First-principles data

Task: estimate the PBEsol result for Pt2AgIrCu4Al12 (Cm, monoclinic).
Answer: mean distance from Ag to its 11 nearest neighbours 2.731 Å and mean distance from Ir to its 11 nearest neighbours 2.659 Å